Crystal, System, Method, Remark, Result
"Si(100)-(2×1), with one NH2 and one H on each dimer, and every NH2 on the same side of the row", "O atom (in CO2; bonded to C) of reacted CO2 (inserted into a surface Si-Si bond), coverage 0.85 per nm²", r2SCAN ΔSCF on r2SCAN+rVV10 geometries, not checked against measurements; other products may be lower, initial-state contribution to the O 1s core-level shift relative to O bonded to C in gas-phase CO2 -2.72 eV
clean m-ZrO2(-111), "O atom (bonded to H and O, and to Zr of the surface; donating an H bond to O) of intact adsorbed H2O2, surface coverage 0.75 nm⁻²", r2SCAN ΔSCF on r2SCAN+rVV10 geometries, "not checked against measurements; at best metastable, as a reacted form is lower", initial-state O 1s core-level shift vs. O bonded to H and O in gas-phase H2O2 0.32 eV
SiO2 on (110)-oriented Si0.75Ge0.25 strained to match the silicon lattice, "O atom (bonded to 2 Si at 1.61 to 1.65 Å with an angle of 138°; 3.3 Å from the defect's centre; 0.4 Å into the amorphous SiO2 from the interface) at a Si dangling bond (backed by three Si, a centre of the Pb family) (charge 0; spin moment 1 μB; 1.0 Å into the Si0.75Ge0.25 from the interface) in a stack", PBEsol ΔSCF on HSE06 geometries, atoms' shifts narrowly missed their lab check; one small model of the interface, "O 1s chemical shift due to initial-state effects, relative to the same atom in the defect-free system 0.00 eV; screening part of the defect-induced O 1s core-level shift (same atom, with vs. without the defect) -0.03 eV"
HfO2/Si(001) stack, O atom (bonded to 2 Hf at 1.90 to 2.03 Å with an angle of 127°; 4.1 Å from the defect's centre; 2.4 Å into the amorphous HfO2 from the interface) at an O vacancy (charge +1; spin moment 1 μB; 3.2 Å into the amorphous HfO2 from the interface) in a stack, PBEsol ΔSCF on HSE06 geometries, atoms' shifts narrowly missed their lab check; one small model of the interface; not converged with the cell's size, "O 1s chemical shift due to initial-state effects, relative to the same atom in the defect-free system 0.63 eV"
α-cristobalite SiO2 (101) with silanol number α_OH = 4.9 nm⁻² (single silanols), "O atom (in C4H12NO3Si; bonded to H and O; donating an H bond to O) of the adsorbed product of the step O-SiH2(NEt2)* + O3 → O-SiH(NEt2)(OOOH)* (earlier: SiH2(NEt2)2 binds at O-H and loses NEt2 as HNEt2), surface coverage 0.61 nm⁻²", r2SCAN ΔSCF on r2SCAN+rVV10 geometries, not checked against measurements; the product may have lower forms, O 1s BE shift due to initial-state effects (reference: O attached to one O in an isolated O3 molecule) -0.64 eV
bare monoclinic HfO2(001), "surface O atom (bonded to 2 Hf, and to Cl of the adsorbate; 0.1 Å above the adsorbate-free surface's top heavy atom) beside reacted Cl2 (split into Cl (on Hf) and Cl (on O)), coverage 0.95 per nm²", r2SCAN ΔSCF on r2SCAN+rVV10 geometries, "its lab check passed, but had no case like this; the surface is metastable, as it has a lower form; other products may be lower", initial-state component of the O 1s binding energy shift with respect to the substrate line 1.79 eV
clean p(2×2)-reconstructed Si0.5Ge0.5(100) surface with asymmetric dimers, "O atom (bonded to C) of intact adsorbed CO, surface coverage 0.82 nm⁻²", r2SCAN ΔSCF on r2SCAN+rVV10 geometries, not checked against measurements; one random arrangement of the alloy, initial-state contribution to the O 1s core-level shift relative to O bonded to C in gas-phase CO 0.74 eV
adsorbate-free hexagonal La2O3(0001), "surface O atom (bonded to 3 La, and to Hf of the adsorbate; 0.4 Å above the adsorbate-free surface's top heavy atom) beside intact adsorbed HfCl4, surface coverage 0.83 nm⁻²", r2SCAN ΔSCF on r2SCAN+rVV10 geometries, "its lab check passed, but had no case like this; the substrate's O line converged slowly", initial-state component of the O 1s binding energy shift with respect to the substrate line 1.57 eV